First-principles data

According to r2SCAN+rVV10, amorphous HfO2-Al2O3-SiO2 (molar ratio 47:20.5:32.5) (remark: a learned potential made the glass) has a constant-volume specific heat (harmonic approximation, 500 K) of 0.513 J g⁻¹ K⁻¹ and a constant-volume specific heat (harmonic approximation, 600 K) of 0.538 J g⁻¹ K⁻¹.
At the r2SCAN+rVV10 level, amorphous Ge10Se30Te60 (remark: a learned potential made the glass) shows a constant-volume specific heat (harmonic approximation, 500 K) of 0.229 J g⁻¹ K⁻¹ and a constant-volume specific heat (harmonic approximation, 600 K) of 0.230 J g⁻¹ K⁻¹.
At the r2SCAN+rVV10 level, amorphous Hf0.64Si0.2Zr0.16O1.66N0.23 (remark: a learned potential made the glass) shows a constant-volume specific heat (harmonic approximation, 100 K) of 0.129 J g⁻¹ K⁻¹, a constant-volume specific heat (harmonic approximation, 150 K) of 0.194 J g⁻¹ K⁻¹, a constant-volume specific heat (harmonic approximation, 200 K) of 0.246 J g⁻¹ K⁻¹, a constant-volume specific heat (harmonic approximation, 250 K) of 0.286 J g⁻¹ K⁻¹, a constant-volume specific heat (harmonic approximation, 300 K) of 0.316 J g⁻¹ K⁻¹ and a constant-volume specific heat (harmonic approximation, 400 K) of 0.357 J g⁻¹ K⁻¹.
According to r2SCAN+rVV10, amorphous Si0.92B0.08O0.6N0.9 (remark: a learned potential made the glass) has a constant-volume specific heat (harmonic approximation, 100 K) of 0.193 J g⁻¹ K⁻¹, a constant-volume specific heat (harmonic approximation, 150 K) of 0.345 J g⁻¹ K⁻¹, a constant-volume specific heat (harmonic approximation, 200 K) of 0.484 J g⁻¹ K⁻¹, a constant-volume specific heat (harmonic approximation, 250 K) of 0.606 J g⁻¹ K⁻¹, a constant-volume specific heat (harmonic approximation, 300 K) of 0.710 J g⁻¹ K⁻¹ and a constant-volume specific heat (harmonic approximation, 400 K) of 0.869 J g⁻¹ K⁻¹.
According to r2SCAN+rVV10, a-ZnO-In2O3-SnO2 (25 mol% In2O3 and 12.5 mol% SnO2, balance ZnO) (remark: a learned potential made the glass) has a constant-volume specific heat (harmonic approximation, 100 K) of 0.192 J g⁻¹ K⁻¹, a constant-volume specific heat (harmonic approximation, 150 K) of 0.274 J g⁻¹ K⁻¹, a constant-volume specific heat (harmonic approximation, 200 K) of 0.336 J g⁻¹ K⁻¹, a constant-volume specific heat (harmonic approximation, 250 K) of 0.380 J g⁻¹ K⁻¹, a constant-volume specific heat (harmonic approximation, 300 K) of 0.412 J g⁻¹ K⁻¹ and a constant-volume specific heat (harmonic approximation, 400 K) of 0.450 J g⁻¹ K⁻¹.
At the r2SCAN+rVV10 level, amorphous Hf67La33 oxynitride with 36% N (remark: a learned potential made the glass) shows a constant-volume specific heat (harmonic approximation, 500 K) of 0.306 J g⁻¹ K⁻¹ and a constant-volume specific heat (harmonic approximation, 600 K) of 0.314 J g⁻¹ K⁻¹.
At the r2SCAN+rVV10 level, amorphous Al2O3-ZrO2-Lu2O3 (molar ratio 46.5:45:8.5) (remark: a learned potential made the glass) shows a constant-volume specific heat (harmonic approximation, 500 K) of 0.644 J g⁻¹ K⁻¹ and a constant-volume specific heat (harmonic approximation, 600 K) of 0.673 J g⁻¹ K⁻¹.
According to r2SCAN+rVV10, amorphous Hf35Ti35Zr30 oxide (remark: a learned potential made the glass) has a constant-volume specific heat (harmonic approximation, 500 K) of 0.478 J g⁻¹ K⁻¹ and a constant-volume specific heat (harmonic approximation, 600 K) of 0.495 J g⁻¹ K⁻¹.
At the r2SCAN+rVV10 level, amorphous Te38Se32Sb30 (remark: a learned potential made the glass) shows a constant-volume specific heat (harmonic approximation, 500 K) of 0.224 J g⁻¹ K⁻¹ and a constant-volume specific heat (harmonic approximation, 600 K) of 0.224 J g⁻¹ K⁻¹.
According to r2SCAN, amorphous Fe68B23Nb9 (remark: a learned potential made the glass) has a constant-volume specific heat (harmonic approximation, 500 K) of 0.479 J g⁻¹ K⁻¹ and a constant-volume specific heat (harmonic approximation, 600 K) of 0.488 J g⁻¹ K⁻¹.
At the r2SCAN+rVV10 level, amorphous As46Se33Ge21 (remark: a learned potential made the glass) shows a constant-volume specific heat (harmonic approximation, 100 K) of 0.218 J g⁻¹ K⁻¹, a constant-volume specific heat (harmonic approximation, 150 K) of 0.267 J g⁻¹ K⁻¹, a constant-volume specific heat (harmonic approximation, 200 K) of 0.291 J g⁻¹ K⁻¹, a constant-volume specific heat (harmonic approximation, 250 K) of 0.303 J g⁻¹ K⁻¹, a constant-volume specific heat (harmonic approximation, 300 K) of 0.311 J g⁻¹ K⁻¹ and a constant-volume specific heat (harmonic approximation, 400 K) of 0.319 J g⁻¹ K⁻¹.
At the r2SCAN+rVV10 level, amorphous C84Si9O7 at 2.307 g/cm³ (remark: a learned potential made the glass) shows a constant-volume specific heat (harmonic approximation, 500 K) of 1.19 J g⁻¹ K⁻¹ and a constant-volume specific heat (harmonic approximation, 600 K) of 1.33 J g⁻¹ K⁻¹.
At the r2SCAN+rVV10 level, amorphous Al2O3-B2O3-CaO-SiO2 (molar ratio 35.2:24.8:27.2:12.8) (remark: a learned potential made the glass) shows a constant-volume specific heat (harmonic approximation, 500 K) of 1.02 J g⁻¹ K⁻¹ and a constant-volume specific heat (harmonic approximation, 600 K) of 1.09 J g⁻¹ K⁻¹.
According to r2SCAN+rVV10, amorphous Al0.55B0.26Si0.19O1.48N0.08 (remark: a learned potential made the glass) has a constant-volume specific heat (harmonic approximation, 500 K) of 1.05 J g⁻¹ K⁻¹ and a constant-volume specific heat (harmonic approximation, 600 K) of 1.12 J g⁻¹ K⁻¹.
According to r2SCAN+rVV10, amorphous HfO2-SiO2-GeO2 (13 mol% SiO2 and 12 mol% GeO2, balance HfO2) (remark: a learned potential made the glass) has a constant-volume specific heat (harmonic approximation, 100 K) of 0.127 J g⁻¹ K⁻¹, a constant-volume specific heat (harmonic approximation, 150 K) of 0.189 J g⁻¹ K⁻¹, a constant-volume specific heat (harmonic approximation, 200 K) of 0.239 J g⁻¹ K⁻¹, a constant-volume specific heat (harmonic approximation, 250 K) of 0.277 J g⁻¹ K⁻¹, a constant-volume specific heat (harmonic approximation, 300 K) of 0.306 J g⁻¹ K⁻¹ and a constant-volume specific heat (harmonic approximation, 400 K) of 0.344 J g⁻¹ K⁻¹.
At the r2SCAN+rVV10 level, amorphous B0.2C0.12N0.18H0.5 (ρ = 2.376 g/cm³) (remark: a learned potential made the glass; the glass is under strong stress) shows a constant-volume specific heat (harmonic approximation, 100 K) of 0.153 J g⁻¹ K⁻¹, a constant-volume specific heat (harmonic approximation, 150 K) of 0.335 J g⁻¹ K⁻¹, a constant-volume specific heat (harmonic approximation, 200 K) of 0.546 J g⁻¹ K⁻¹, a constant-volume specific heat (harmonic approximation, 250 K) of 0.770 J g⁻¹ K⁻¹, a constant-volume specific heat (harmonic approximation, 300 K) of 0.999 J g⁻¹ K⁻¹ and a constant-volume specific heat (harmonic approximation, 400 K) of 1.43 J g⁻¹ K⁻¹.
According to r2SCAN+rVV10, amorphous HfO2-Al2O3-TiO2 (molar ratio 47.6:22:30.5) (remark: a learned potential made the glass) has a constant-volume specific heat (harmonic approximation, 500 K) of 0.508 J g⁻¹ K⁻¹ and a constant-volume specific heat (harmonic approximation, 600 K) of 0.529 J g⁻¹ K⁻¹.
At the r2SCAN level, W61Co39 glass (remark: a learned potential made the glass; some cells are partly ordered) shows a constant-volume specific heat (harmonic approximation, 500 K) of 0.180 J g⁻¹ K⁻¹ and a constant-volume specific heat (harmonic approximation, 600 K) of 0.182 J g⁻¹ K⁻¹.
According to r2SCAN+rVV10, amorphous Sn0.65Zn0.35O1.65 (remark: a learned potential made the glass) has a constant-volume specific heat (harmonic approximation, 500 K) of 0.470 J g⁻¹ K⁻¹ and a constant-volume specific heat (harmonic approximation, 600 K) of 0.484 J g⁻¹ K⁻¹.
At the r2SCAN+rVV10 level, amorphous Ta2O5-Ga2O3-Bi2O3 (molar ratio 52:26:22) (remark: a learned potential made the glass) shows a constant-volume specific heat (harmonic approximation, 500 K) of 0.351 J g⁻¹ K⁻¹ and a constant-volume specific heat (harmonic approximation, 600 K) of 0.363 J g⁻¹ K⁻¹.
According to r2SCAN+rVV10, amorphous In0.8Ga0.2O1.5 (remark: a learned potential made the glass) has a constant-volume specific heat (harmonic approximation, 500 K) of 0.436 J g⁻¹ K⁻¹ and a constant-volume specific heat (harmonic approximation, 600 K) of 0.449 J g⁻¹ K⁻¹.
According to r2SCAN+rVV10, amorphous S77As23 (remark: a learned potential made the glass) has a constant-volume specific heat (harmonic approximation, 100 K) of 0.322 J g⁻¹ K⁻¹, a constant-volume specific heat (harmonic approximation, 150 K) of 0.413 J g⁻¹ K⁻¹, a constant-volume specific heat (harmonic approximation, 200 K) of 0.470 J g⁻¹ K⁻¹, a constant-volume specific heat (harmonic approximation, 250 K) of 0.506 J g⁻¹ K⁻¹, a constant-volume specific heat (harmonic approximation, 300 K) of 0.529 J g⁻¹ K⁻¹ and a constant-volume specific heat (harmonic approximation, 400 K) of 0.555 J g⁻¹ K⁻¹.
At the r2SCAN+rVV10 level, amorphous TiO2-Ta2O5-BaO (molar ratio 55.6:23.5:21) (remark: a learned potential made the glass) shows a constant-volume specific heat (harmonic approximation, 100 K) of 0.165 J g⁻¹ K⁻¹, a constant-volume specific heat (harmonic approximation, 150 K) of 0.243 J g⁻¹ K⁻¹, a constant-volume specific heat (harmonic approximation, 200 K) of 0.304 J g⁻¹ K⁻¹, a constant-volume specific heat (harmonic approximation, 250 K) of 0.350 J g⁻¹ K⁻¹, a constant-volume specific heat (harmonic approximation, 300 K) of 0.385 J g⁻¹ K⁻¹ and a constant-volume specific heat (harmonic approximation, 400 K) of 0.430 J g⁻¹ K⁻¹.
According to r2SCAN+rVV10, amorphous SiO0.07N1.29 (remark: a learned potential made the glass) has a constant-volume specific heat (harmonic approximation, 100 K) of 0.152 J g⁻¹ K⁻¹, a constant-volume specific heat (harmonic approximation, 150 K) of 0.302 J g⁻¹ K⁻¹, a constant-volume specific heat (harmonic approximation, 200 K) of 0.444 J g⁻¹ K⁻¹, a constant-volume specific heat (harmonic approximation, 250 K) of 0.572 J g⁻¹ K⁻¹, a constant-volume specific heat (harmonic approximation, 300 K) of 0.681 J g⁻¹ K⁻¹ and a constant-volume specific heat (harmonic approximation, 400 K) of 0.845 J g⁻¹ K⁻¹.